Calculated properties

Crystal & Space group & System & experiment & Method & Remark & Result \\
\hline
TiMoS2Te2 & P-6m2 & on the lattice of ZrMoS2Te2 & - & rev-vdW-DF2 & - & density of states within about 0.2 eV of the Fermi level 0.638 states/eV per atom; spin polarisation near the Fermi level 33.62 %; largest spin moment on one atom 0.185 μB \\
rhombohedral Sc3VRu4 & R-3m, #166 & -1.5% biaxial strain in the (0001) plane & - & DFT-PBEsol & - & density of states within about 0.2 eV of the Fermi level 0.557 states/eV per atom; energy relative to the unstrained cell 6.108 meV/atom; mean in-plane stress, positive in tension -4.266 GPa \\
monoclinic Ca2Fe2Pb2C & C2/m, #12 & -3% biaxial strain in the (001) plane & - & DFT-r2SCAN & - & lattice constant a 11.03 Å; lattice constant b 4.095 Å; lattice constant c 7.461 Å; density 7.431 g/cm³; mean distance to the nearest neighbour 2.248 Å; shortest distance from C to its first shell of neighbours 1.744 Å \\
hexagonal TiIrGe & P-62m, #189 & - & - & DFT-r2SCAN & - & density 11.37 g/cm³; mean distance to the nearest neighbour 2.540 Å; lattice constant a 6.401 Å; lattice constant c 3.861 Å; shortest distance from Ir to another atom 2.442 Å \\
monoclinic Sr2LaNbO6 & C2/m, #12 & - & - & MACE-MPA-0 (machine-learned potential) & without LO-TO splitting & top optical phonon 714 cm-1 \\
rhombohedral GaCoF6 & R-3, #148 & +1.5% uniaxial strain along [0001] & - & v2-sregTM & - & spin polarisation near the Fermi level -99.99 %; largest spin moment on one atom 3.193 μB \\
triclinic C5H6N2O5 & P-1, #2 & at 4 GPa & - & evGW0@r2SCAN & - & calculated smallest direct gap 5.163 eV \\
trigonal Cd2MgSe2Te & P3m1, #156 & - & - & DFT-PBEsol & - & energy of formation -0.7 eV/atom \\
monoclinic potassium cyanide & Cc, #9 & - & - & DD-PBE0 & - & calculated band gap 10.1 eV \\
orthorhombic B4P3Sb & Amm2, #38 & - & - & DFT-PBEsol & - & volume 13 Å³/atom \\
orthorhombic Ag7Cu & Fmmm, #69 & - & - & EAM (force field) & - & bulk modulus 112 GPa \\
orthorhombic CaZn & Pnma, #62 & - & - & r2SCAN+D4 & - & volume 26 Å³/atom \\
rock-salt strontia & Fm-3m, #225 & - & electron mass = 0.77 m_e (polaron, Hall mobility) & revTPSS & - & mean electron mass 0.50 m_e \\
cubic TaNbWMo & F-43m, #216 & +2.25% uniaxial strain along [001] & - & MS1 & - & density of states within about 0.2 eV of the Fermi level 0.602 states/eV per atom; mean Fermi velocity 7.827 10⁵ m/s; energy relative to the unstrained cell 6.302 meV/atom; uniaxial stress, positive in tension 5.820 GPa \\
cubic AgW3 & Fm-3m, #225 & - & - & EAM (force field) & doubtful: the cell is unstable against strain in DFT & shear modulus (Hill average) 109.7 GPa; Young's modulus (Hill average) 291.3 GPa; elastic constant C11 398.1 GPa; elastic constant C12 225.0 GPa; elastic constant C44 128.4 GPa; Poisson's ratio (Hill average) 0.328 \\
rhombohedral RbYIn2Br6 & R3, #146 & +1.6% biaxial strain in the (10-10) plane, other dimensions held & - & DFT-HSE06 & - & calculated smallest direct gap 4.333 eV \\